Calculated properties

CNNbTi [R3m] / r2SCAN+rVV10 / electronic density of states near the Fermi level (within about 0.4 eV) 0.329 states/eV per atom
Ni6In2BiSb (nickel indium bismuth antimonide) [P2], neutral V(In) (site 1 of 2), 30-atom cell / GGA-PBEsol / electronic density of states near the Fermi level (within about 0.4 eV) 0.683 states/eV per atom
LaB6 (lanthanum boride) [Pm-3m], neutral O(i), 28-atom cell / GGA-PBE / electronic density of states near the Fermi level (within about 0.4 eV) 0.141 states/eV per atom
HfNbO8TiV [Cm] / PBE+rVV10L / electronic density of states near the Fermi level (within about 0.4 eV) 0.309 states/eV per atom / spin polarization near the Fermi level 80.56 % / maximum local spin moment 1.670 μB